We ran r2SCAN on Ga2Ru8TaZr5 [P2/m] (+0.8% isotropic strain within the (100) plane) and found that its theoretical band gap is 0.00 eV. We ran SevenNet-l3i5 (machine-learned potential) on Ag4Cu [Immm] and found that its bulk modulus is 98 GPa. We ran rSCAN on Al2As2In3P3 [Cm] and found that its theoretical smallest direct gap is 1.466 eV. When Co3PdPt2 [Amm2] is calculated with HSE06, the net magnetic moment is 1.25 μB per atom. We ran PET-OMat-S (machine-learned potential) on MoNTa [P4/nmm] and found that its elastic constant C44 is 128.5 GPa, its Poisson's ratio (Hill average) is 0.277, its longitudinal speed of sound in a polycrystal is 6.316 km/s, its transverse speed of sound in a polycrystal is 3.506 km/s and its elastic Debye temperature is 500.6 K. We ran PBEsol on Fe3Mn13 [Amm2] (+2.4% isotropic strain within the (100) plane) (remark: doubtful) and found that its lattice constant a is 6.829 Å, its lattice constant b is 7.035 Å, its lattice constant c is 7.175 Å, its density is 8.495 g/cm³, its mean distance to the nearest neighbour is 2.439 Å and its shortest distance from Mn to its first shell of neighbours is 2.432 Å. We ran BEEF-vdW on Cu4La3Pd4 [Immm] and found that its density of states within about 0.4 eV of the Fermi level is 0.464 states/eV per atom. When InTe6Y3 [R3m] is calculated with r2SCAN+D3(BJ), the density is 5.628 g/cm³, the mean distance to the nearest neighbour is 2.996 Å, the lattice constant a is 4.332 Å, the lattice constant c is 62.48 Å and the mean distance from the Y site to its 6 nearest neighbours is 3.087 Å.